DFT results

Calculations on trigonal sodium lithium zinc hydride (Na3LiZn2H8) in No. 164 with HSE yield a theoretical band-gap energy of 5.1 eV. Calculations on orthorhombic rubidium gadolinium nickel oxide (RbGdNiO3) in No. 63 with HSE yield a highest Gd on-site moment magnitude within atom-centered spheres of 6.87 μ_B and a highest Ni on-site moment magnitude within atom-centered spheres of 1.59 μ_B.